Computed values

Crystal & Space group & Case & Functional & Result \\
\hline
Sc-Ru-Pd-Ga compound Sc₄Ru₂PdGa & No. 166 & - & r2SCAN & volume per atom 17.1 Å^3/atom \\
Al₃GaP₂As₂ & No. 160 & Fᵢ⁰ defect, 32-atom cell, chemical potentials of the pure elements & SevenNet-l3i5+D3(BJ) (machine-learned potential) & energy of formation -2.62 eV \\
orthorhombic perovskite lanthanum yttrium oxide & - & H_O defect (4-fold site), 1 in every 24 substituted & HSE06 & ΔE_sub 6.04 eV \\
hafnium zinc carbide Hf₂ZnC & No. 194 & (101̄0) slab, 14.0 Å thin film & PBEsol & surface energy per unit area 2.22 J/m2 \\
Al₅NAs₄ & No. 8 & (010) slab, 7.7 Å thin film & HISS & EA 3.81 eV \\
hafnium niobium cobalt silicide HfNbCoSi₂ & No. 12 & (010) slab, 5.7 Å thin film & HSE06 & E_vac − E_F 4.30 eV \\
potassium silver vanadium sulfide K₂AgVS₄ & No. 70 & (010) slab, 9.6 Å thin film & HSE06 & average nearest-neighbor distance 2.430 Å; extent of the slab's atomic coordinates along the surface normal 8.938 Å; shortest interatomic distance 2.133 Å \\
ilmenite-type zinc metasilicate & - & Rh_Si defect, 1 in every 8 substituted & r2SCAN & net spin magnetic moment per cell 1 μB; maximum local spin moment 0.505 μB \\